Within ωB97X-D3(BJ), the transition state of the gas-phase ligand exchange HfF4 + SiH2I2 → HfF3I + SiH2FI (singlet path) is found to have a breaking Hf–F bond length of 2.17 Å, a Hf–F Mayer BO (bond being broken) of 0.36, a breaking Si–I bond length of 2.75 Å, a Si–I Mayer BO (bond being broken) of 0.61, a Hf···I separation in the nascent bond of 2.81 Å and a Mayer bond order of the developing hafnium–iodine bond of 0.68.